DFT results

## Nb3V3Fe2 in #69, Fmmm order with 75% unlike pairs
SCAN+rVV10 results
theoretical band gap: 0.00 eV